wurtzite AlN [P63mc], Co on Al's site, net spin 5 μB at charge +1 and 4 μB at charge 0 by HSE06 => transition level above valence band (+1/0) 0.56 eV, transition level below conduction band (+1/0) 5.03 eV